Simulation summary

According to r2SCAN+rVV10, a Hf atom (bonded to 4 Cl, and to 2 F of the surface) of intact adsorbed HfCl4 on partially F-terminated AlN(0001) (three F to every four top Al atoms) (surface coverage 1.00 nm⁻²) (remark: the slab has an unscreened polarization field; a bond of the surface opens) has a shortest bond length Hf-Cl of 2.29 Å, a longest bond length Hf-Cl of 2.63 Å, a bond length Hf-F (to the surface) of 2.12 Å and a height above the adsorbate-free surface's top heavy atom of 1.4 Å.
At the r2SCAN+rVV10 level, a Hf atom (bonded to 4 Cl, and to 2 N of the surface) of intact adsorbed HfCl4 on Si3N4(10-10) (β phase, NH2: 4.5 nm⁻², NH: 4.5 nm⁻²) (surface coverage 0.76 nm⁻²) shows a shortest bond length Hf-Cl of 2.36 Å, a longest bond length Hf-Cl of 2.47 Å, a shortest bond length Hf-N (to the surface) of 2.30 Å, a longest bond length Hf-N (to the surface) of 2.31 Å and a height above the adsorbate-free surface's top heavy atom of 1.7 Å.
At the r2SCAN+rVV10 level, a Hf atom (in Cl3Hf; bonded to 3 Cl, and to 2 O of the surface) of the adsorbed product of the step O-H* + HfCl4 → O-HfCl3* + HCl on amorphous SiO2 with 4.1 OH per nm² (coverage 0.69 per nm²) (remark: one small patch, and a learned potential made the glass; the surface is metastable, as it has a lower form; the product may have lower forms) shows a shortest bond length Hf-Cl of 2.30 Å, a longest bond length Hf-Cl of 2.40 Å, a shortest bond length Hf-O (to the surface) of 1.96 Å, a longest bond length Hf-O (to the surface) of 2.21 Å and a height above the adsorbate-free surface's top heavy atom of 1.2 Å.
At the r2SCAN+rVV10 level, a Hf atom (in Cl3Hf; bonded to 3 Cl, and to 2 O of the surface) of reacted HfCl4 (split into Cl3Hf (on Mo and O) and Cl (on Mo)) on half-monolayer (2×1) phase of O in triply coordinated sites on Mo(110) (surface coverage 0.89 nm⁻²) (remark: other products may be lower) shows a shortest bond length Hf-Cl of 2.33 Å, a longest bond length Hf-Cl of 2.51 Å, a shortest bond length Hf-O (to the surface) of 2.00 Å, a longest bond length Hf-O (to the surface) of 2.03 Å and a height above the adsorbate-free surface's top heavy atom of 1.4 Å.